With DFT-r2SCAN, we obtain for Mg<sub>2</sub>TaIr<sub>3</sub> (space group P-3m1, #164) a shear modulus μ of 120 GPa and an elastic modulus of 302 GPa.
Calculations on GeSb<sub>4</sub>Se<sub>8</sub> (space group F-43m, #216) with r²SCAN+rVV10 yield a shear modulus μ of 6 GPa and an elastic modulus of 17 GPa.
With r²SCAN+rVV10, we obtain for ScMn<sub>2</sub>Ga<sub>5</sub> (space group I4/mmm, #139) a shear modulus μ of 67 GPa and an elastic modulus of 160 GPa.
With DFT-r2SCAN, we obtain for Pd13Ga2 (space group C2/m) a shear modulus μ of 36 GPa and an elastic modulus of 102 GPa.
Calculations on rucklidgeite (PbBi<sub>2</sub>Te<sub>4</sub>) (non-spin-polarized) with r²SCAN+rVV10 yield a shear modulus μ of 21.5 GPa and an elastic modulus of 53.1 GPa.
With DFT-r2SCAN, we obtain for Sc5Te2 (space group Cmcm) a shear modulus μ of 33 GPa and an elastic modulus of 85 GPa.
Calculations on ZrPdAl<sub>2</sub> (space group Cmcm, #63) with DFT-r2SCAN yield a shear modulus μ of 71 GPa and an elastic modulus of 182 GPa.
With r²SCAN+rVV10, we obtain for PbTe<sub>2</sub> (space group I4/mcm, #140) a shear modulus μ of 18 GPa and an elastic modulus of 47 GPa.